With HSE06-D3(BJ)//r2SCAN+rVV10, we obtain for the etch step (*O)3Si(NH2) + HF(g) → (*O)3SiF + NH3(g) (HF replacing NH2) on SiO2(101) surface in the α-cristobalite phase with a silanol number of 4.9 OH/nm² (single silanols) (1.63 nm² cell) (remark: r2SCAN+rVV10 missed its lab check on barriers) an activation energy from the adsorbed state of 1.04 eV, a barrier height relative to the separated reactants of 0.23 eV and a reverse activation energy relative to the adsorbed products of 1.17 eV.